Calculated properties

FeAl2B2 (P4/mbm), neutral native boron interstitial, vs. pure elements, 40 atoms/cell
functional: PBEsol
ΔE_f: 1.8 eV

InGa3N2As2 (Cmm2), indium-site silicon, site fraction 1/4
functional: vdW-DF2
electronic density of states near the Fermi level (within about 0.4 eV): 0.108 states/eV per atom

HfTiNi2Si2 (R3m)
functional: PBEsol
average electron effective mass: 0.74 m0

Hf2Pt2InSb (I-42d), (110) slab, slab thickness = 6.7 Å
functional: HSE06
calculated E_g: 0.0 eV

silver aluminum telluride (P2_1/c)
functional: r2SCAN-L
calculated E_g: 1.4 eV
experiment: AgAlTe2 (chalcopyrite, I-42d): band gap 2.27 eV (direct)

BeZn2CdSeTe3 (Cm)
functional: HISS
average electron effective mass: 0.20 m0

CdSb2 (P-3m1), (0001) slab, slab thickness = 5.5 Å
functional: r²SCAN
remark: doubtful
electronic density of states near the Fermi level (within about 0.2 eV): 0.782 states/eV per atom

NaAcPb2SeS3 (Imm2)
functional: PBEsol
average electron effective mass: 0.26 m0

Hf6C5 (R-3m), neutral carbon vacancy (3-fold site), cell size N_atoms = 33
functional: r²SCAN
mean radial shift ⟨Δr⟩ of the defect's first neighbours (negative if inward): -0.112 Å
maximum displacement of a host atom from its unrelaxed position: 0.134 Å

Ni4Co8Pd3Pt (P3m1)
functional: r²SCAN
remark: doubtful: it includes the strain energy of another functional's geometry
mixing energy relative to NiCo2Pd and NiCo2Pt in the P3m1 structure: -1.644 meV atom⁻¹

MnCo2Sn (P4/mmm)
functional: MACE-MPA-0 (machine-learned potential)
elastic stiffness c44: 118.3 GPa
Hill-averaged Poisson ratio: 0.302

Rh2Ga5 (P-1), neutral boron at an interstitial site, cell size N_atoms = 28
functional: WC
electronic density of states near the Fermi level (within about 0.4 eV): 0.268 states/eV per atom

RbKBi2O4 (C2), (100) slab, slab thickness = 6.5 Å
functional: SevenNet-0 (machine-learned potential)
specific surface energy: 0.4 J/m²

Nb2Cu3Al (P63/mmc), (10-10) surface, 12.8 Å film
functional: HSE06
electronic density of states near the Fermi level (within about 0.2 eV): 0.527 states/eV per atom
highest spin moment of any atom: 0.739 μB

Mg3Sc2Ru (P4/mmm), Cd substituting for Mg (next to 12 Mg), 1 in 27
functional: PBEsol
substitutional energy: -0.3 eV

Ca4PdIn (C2/c), (110) slab, slab thickness = 14.5 Å
functional: vdW-DF2
electronic density of states near the Fermi level (within about 0.2 eV): 0.699 states/eV per atom

Ta4AuSiC2 (P-6m2)
functional: MACE-MPA-0 (machine-learned potential)
volume per atom: 14 Å³ per atom

LaNiO3 (R-3c)
functional: PBEsol
electronic density of states near the Fermi level (within about 0.4 eV): 0.396 states/eV per atom
degree of spin polarisation around E_F: -10.44 %
highest spin moment of any atom: 0.188 μB

LiNbFeSn (F-43m), neutral Sn-on-Fe antisite, 32-atom cell
functional: PBEsol+DMFT
maximum PM-phase persistent d-shell moment: 0.311 μB
largest instantaneous d-shell magnetic moment: 1.806 μB

Pd6AlSn2 (P-62m), tin-site zinc, 16.7% Zn substitution
functional: HSE06
electronic density of states near the Fermi level (within about 0.4 eV): 0.306 states/eV per atom

Pt3In2 (P63/mmc), Re substituting for Pt, 1 in 24
functional: PET-MAD-S 1.6 (machine-learned potential)
substitutional energy: 2.7 eV

CaAgAl6 (P4/mmm), aluminum-site gallium (4-fold site), site fraction 1/24
functional: HSE06
electronic density of states near the Fermi level (within about 0.4 eV): 0.218 states/eV per atom

Sc2PbHfO6 (R3), scandium-site manganese (site 2 of 2), site fraction 1/8
functional: r2SCAN+rVV10
substitutional energy: 5.1 eV

Fe2Pd3Ni (C2/m), (100) slab, slab thickness = 15.8 Å
functional: EAM (force field)
specific surface energy: 1.9 J/m²

Nb3Fe (P4/mmm)
functional: PBEsol
electronic density of states near the Fermi level (within about 0.4 eV): 0.856 states/eV per atom
degree of spin polarisation around E_F: 7.74 %

InGa5P6 (Pmm2), gallium-site silicon (site 3 of 3), site fraction 1/10
functional: WC
remark: doubtful: it includes the strain energy of another functional's geometry
substitutional energy: 1.1 eV

InGaSe2 (P3m1), sheet, 3 layers
functional: HSE06@PBE
calculated direct band gap: 1.565 eV

In7GaAs5Sb3 (Pm), neutral arsenic vacancy (site 5 of 5), vs. pure elements, 32 atoms/cell
functional: r2SCAN+SOC
remark: doubtful: it includes the strain energy of another functional's geometry
ΔE_f: 2.6 eV

Sr2PdNi3As4 (P-4m2)
functional: r2SCAN+rVV10
enthalpy of formation: -0.8 eV per atom

rhodium, (001) slab, slab thickness = 17.0 Å
functional: WC
remark: doubtful: it includes the strain energy of another functional's geometry
specific surface energy: 2.8 J/m²

NbPd2 (I4/mmm), (100) slab, slab thickness = 5.0 Å
functional: HSE06
calculated E_g: 0.0 eV

Pt3Au2Cu4 (C2/m), (100) slab, slab thickness = 8.0 Å
functional: EAM (force field)
specific surface energy: 2.1 J/m²